Simulation summary

H_i in the interfacial region of HfSiO4 on Si(001), 0.6 Å into the Si from interface 1, the upper (001) face of Si against HfSiO4, bonded to 1 O at charge +1, bonded to 2 Hf at charge -1; HISS (remark: one site in one model; shallow levels aren't counted; its depth differs with its charge); stable charge with the Fermi level at the VBM of Si 1 e; stable charge with the Fermi level at the CBM of Si -1 e